According to r2SCAN molecular dynamics, the recoil ejection of O from the surface of rearranged form of amorphous SiO2 with OH (kick along the outward normal to the O atom, which has 2 O-Si bonds to the surface and lies 1.59 Å below the highest atom, 1.45 nm² cell at 0 K, one trajectory after a recoil of 12.58 eV) (remark: a learned potential made the glass) has an outward normal displacement of O at t = 56.79 fs of 3.55 Å, an outward normal displacement of O at t = 68.79 fs of 4.03 Å, an outward normal displacement of O at t = 82.29 fs of 4.56 Å and an outward normal displacement of O at t = 94.29 fs of 5.02 Å.